Computed values

| Formula | Symmetry | System | Functional | Remark | Result |
|---|---|---|---|---|---|
| CHOH* → COH* + H* on the Al-terminated Al3Ta(110) surface | - | - | rev-vdW-DF2 | this method missed its lab check | forward barrier E_a,fwd, referenced to the adsorbed reactant 1.08 eV |
| bare TiN(100) surface | - | full inhibitor layer of acetic acid (bound by AcOH → C2H3O2* + ½ H2), 1.78 nm² cell, 5.6 molecules per nm² | r²SCAN+rVV10 | this method missed its lab check on layers' densities and losses | mean per-molecule reaction energy (ΔE) -2.55 eV; re-adsorption reaction energy of the least strongly bound molecule -2.50 eV |
| pristine Mo(110) | - | reaction [O]* + Ru(tmm)(CO)3 → [O]Ru(tmm)(CO)2* + CO (Ru(tmm)(CO)3 = tricarbonyl(trimethylenemethane)ruthenium) at a full inhibitor layer of acetic acid (bound by AcOH → C2H3O* + O* + ½ H2; 3.9 per nm²), less one molecule per cell,, 1.54 nm² cell | rev-vdW-DF2//r²SCAN+rVV10 | not checked against measurements | reaction energy with the products still adsorbed, referenced to the separated reactants -0.78 eV; ΔE_rxn (separated reactants → separated products) 0.81 eV |
| surface reaction cyclo[C(CCH3)CCHCHCH](ads) → cyclo[C(CCH2)CCHCHCH](ads) + H(ads) on NiAl(110) with mixed Al/Ni termination | - | - | rev-vdW-DF2 | this method missed its lab check | forward barrier E_a,fwd, referenced to the adsorbed reactant 0.63 eV |
| the reaction Co(CO)3* → Co(CO)2* + CO* on Co(0001) | - | - | harmonic transition-state theory on rev-vdW-DF2 | this method missed its lab check on barriers; a ligand is bound by another atom than usual; the program warned about an electronic state | log₁₀ of the forward rate constant k_f (s⁻¹) at 200 °C 11.4; log₁₀ of the forward rate constant k_f (s⁻¹) at 300 °C 11.6; log₁₀ of the forward rate constant k_f (s⁻¹) at 400 °C 11.7 |
| scandium trialuminide | Pm-3m, #221 | Ga substituting for Al at the (111) antiphase boundary, with a shift of 1/2[1-10], relative to its site in the bulk | PBEsol on rescaled r²SCAN geometries (VASP) | not checked against measurements | site energy at 1.1 Å from the fault center with 8 Al and 4 Sc neighbors 0.004 eV; site energy at 1.1 Å from the fault center with 9 Al and 3 Sc neighbors 0.057 eV; site energy at 3.5 Å from the fault center with 4 Sc and 8 Al neighbors -0.025 eV |
| bare C54-TiSi2(001) | - | MoCl5 adsorbed on a full inhibitor layer of aniline (bound by aniline → C6H6N* + H*; 4.5 per nm²), 1.57 nm² cell | r²SCAN+rVV10 | the adsorbed precursor is ionized, so this holds only at about one per cell; the slab has a lower form | smallest separation between an Cl atom of the molecule and an H atom of an inhibitor 2.69 angstrom; Δz of the precursor's Mo from the undisturbed layer's top heavy atom, positive above it 3.4 angstrom; Bader net charge of the adsorbate -0.57 e |
| *CH3C(C)CH → *CH3C(C)C + *H over Rh(111) | - | - | RPBE//rev-vdW-DF2 | - | forward barrier E_a,fwd, referenced to the adsorbed reactant 0.80 eV |
| adsorbate-free CoSi2(111) cut to expose an intact Si-Co-Si sandwich layer | - | F atom (bonded to Si of the surface; one of 2 alike) of reacted XeF2 (split into Xe (with no bond to the surface) and 2 × F (on Si)), coverage 0.91 per nm² | PBEsol ΔSCF on r²SCAN+rVV10 geometries | its lab check passed, but had no case like this; other products may be lower | F 1s binding energy (referenced to the Fermi level, calibrated to one measured line) 684.66 eV |
| monoclinic hafnia | - | N-vacancy pair (NO–VO), in its lowest form at each charge | hybrid DFT (HSE06) | the supercell may bias an open shell's anisotropy; not checked against measurements | ε(+1/0) − E_VBM at ΔV/V = -1.5% (hydrostatic) 4.046 eV; ε(+1/0) − E_VBM at ΔV/V = +1.5% (hydrostatic) 4.074 eV; CTL (+1/0) referenced to the valence band edge, -2% in-plane biaxial strain on (001) 4.117 eV; CTL (+1/0) referenced to the valence band edge, +2% in-plane biaxial strain on (001) 4.051 eV; defect level E(+1/0) − E_v, uniaxially stressed along [100] to -1% strain 4.077 eV; defect level E(+1/0) − E_v, uniaxially stressed along [100] to +1% strain 4.033 eV |
| aluminum arsenide | - | substitutional Ba on the Al site (BaAl) | DFT (r2SCAN) | - | Q_Bader(Ba), q = +1 1.27 e; Q_Bader(Ba), q = 0 1.25 e; Q_Bader(Ba), q = -1 1.23 e |
| low-density a-InGaZnO4 (ρ = 4.75 g/cm³) | - | O atom (bonded to 1 Ga and 2 Zn; 3.50 Å from the defect) at an O vacancy holding one H (charge -1; as H on metal; the missing O was bonded to 1 Ga and 2 Zn; nearest metals Ga at 1.8 Å, Zn at 2.3 Å, Zn at 2.7 Å, In at 3.1 Å and Ga at 3.8 Å) | LAK on r²SCAN geometries | such values missed their lab check; a learned potential made the glass; metals trap two of the electrons, and in HSE06 such forms are almost never as stable as charge +1 | ¹⁷O quadrupolar coupling constant C_Q 4.36 MHz |